Simulation summary

Compound & Case & Theory & Remark & Activation energy for reaction out of the adsorbed state from the Arrhenius equation at 250 °C [eV] & log10(A / s⁻¹) for the reaction from the adsorbed state at 250 °C & lg(k/s⁻¹) for the reaction starting from the adsorbed state, 250 °C & Base-10 logarithm of the reverse rate coefficient in s⁻¹ at 250 °C & −k$_{B}$ d ln k$_{des}$/d(1/T) of the gaseous product at 250 °C [eV] & log10 of the product desorption prefactor in s⁻¹ (250 °C) \\
\hline
OH-terminated amorphous SiO$_{2}$ (4.1 OH nm⁻²) & reaction Mo(CO)6 → Mo(CO)5* + CO at a full inhibitor layer of CF3COOH (bound by CF3COOH + OH* → C2O2F3* + H2O; 3.4 per nm²), less one molecule per cell,, 1.45 nm² cell, gas at 10 Pa & transition-state theory on r2SCAN+rVV10 & not checked against measurements; one patch of a glass that a learned potential made; the slab has a lower form; with estimated vibrations & 1.42 & 12.3 & -1.4 & 8.1 & 0.12 & 13.5 \\